First-principles data

non-crystalline 71ZrO₂-17.4Al₂O₃-6.5Y₂O₃-5.2La₂O₃ (mol%) / r2SCAN+rVV10 (remark: a learned potential made the glass) / mass density 5.089 g/cm^3 / Young's modulus 141 GPa / average cation coordination 6.10 / mean bond length 2.124 Å / formation energy -3.59 eV/atom
non-crystalline 80ZnO-7.4In₂O₃-6.9Ga₂O₃-5.7SnO₂ (mol%) / r2SCAN+rVV10 (remark: a learned potential made the glass) / mass density 5.834 g/cm^3 / Young's modulus 100 GPa / average cation coordination 4.46 / mean bond length 2.004 Å / formation energy -1.66 eV/atom
non-crystalline 61HfO₂-39BaO (mol%) / r2SCAN+rVV10 (remark: a learned potential made the glass) / mass density 7.390 g/cm^3 / Young's modulus 77.9 GPa / average cation coordination 6.32 / mean bond length 2.386 Å / formation energy -3.56 eV/atom
non-crystalline Si₂₄Ag₁₅Sb₁₀Se₅₁ / r2SCAN+rVV10 (remark: a learned potential made the glass) / mass density 4.840 g/cm^3 / Young's modulus 30.6 GPa / average atomic coordination 3.38 / mean bond length 2.527 Å / formation energy -0.218 eV/atom
non-crystalline 67.3Nb₂O₅-23GeO₂-9.7Ga₂O₃ (mol%) / r2SCAN+rVV10 (remark: a learned potential made the glass) / mass density 4.166 g/cm^3 / Young's modulus 57.2 GPa / average cation coordination 5.29 / mean bond length 1.929 Å / formation energy -2.62 eV/atom
non-crystalline 42.9La₂O₃-47.1SiO₂-10TiO₂ (mol%) / r2SCAN+rVV10 (remark: a learned potential made the glass) / mass density 5.132 g/cm^3 / Young's modulus 77.8 GPa / average cation coordination 5.97 / mean bond length 2.279 Å / formation energy -3.53 eV/atom
amorphous Ta68Si16N10W6 / r²SCAN (remark: a learned potential made the glass) / mass density 14.32 g/cm^3 / average atomic coordination 11.8 / mean bond length 2.859 Å / formation energy -0.278 eV/atom
non-crystalline 75ZnO-14WO₃-11SnO₂ (mol%) / r2SCAN+rVV10 (remark: a learned potential made the glass) / mass density 6.315 g/cm^3 / Young's modulus 95.5 GPa / average cation coordination 4.73 / mean bond length 1.985 Å / formation energy -1.77 eV/atom
non-crystalline Zr₀.₈₈Hf₀.₁₂O₁.₅₅₆N₀.₂₉₆ / r2SCAN+rVV10 (remark: a learned potential made the glass) / mass density 6.051 g/cm^3 / Young's modulus 144 GPa / average cation coordination 6.37 / mean bond length 2.140 Å / formation energy -3.31 eV/atom
non-crystalline Al₀.₈La₀.₂O₀.₈₇₉N₀.₄₁₄ / r2SCAN+rVV10 (remark: a learned potential made the glass) / mass density 3.962 g/cm^3 / Young's modulus 138 GPa / average cation coordination 4.64 / mean bond length 2.036 Å / formation energy -2.67 eV/atom
non-crystalline 81.5SnO₂-8.7In₂O₃-9.8ZnO (mol%) / r2SCAN+rVV10 (remark: a learned potential made the glass) / mass density 6.572 g/cm^3 / Young's modulus 128 GPa / average cation coordination 5.73 / mean bond length 2.078 Å / formation energy -1.74 eV/atom
a-Co₆₅B₃₅ / r²SCAN (remark: a learned potential made the glass) / mass density 7.928 g/cm^3 / average atomic coordination 11.9 / mean bond length 2.325 Å / formation energy -0.0352 eV/atom
a-Mo₄₆Ni₂₇W₂₇ / r²SCAN (remark: a learned potential made the glass) / mass density 12.47 g/cm^3 / average atomic coordination 12.6 / mean bond length 2.772 Å / formation energy 0.261 eV/atom
non-crystalline 32.8Al₂O₃-47.3SiO₂-16B₂O₃-3.8P₂O₅ (mol%) / r2SCAN+rVV10 (remark: a learned potential made the glass) / mass density 2.411 g/cm^3 / Young's modulus 74.1 GPa / average cation coordination 3.89 / mean bond length 1.649 Å / formation energy -2.92 eV/atom
a-Y₄₅Zr₃₃Ti₂₂ / r²SCAN (remark: a learned potential made the glass) / mass density 5.110 g/cm^3 / average atomic coordination 11.9 / mean bond length 3.309 Å / formation energy 0.193 eV/atom
a-Fe₆₉B₂₀Co₁₁ / r²SCAN (remark: a learned potential made the glass) / mass density 7.479 g/cm^3 / average atomic coordination 12.2 / mean bond length 2.467 Å / formation energy 0.0126 eV/atom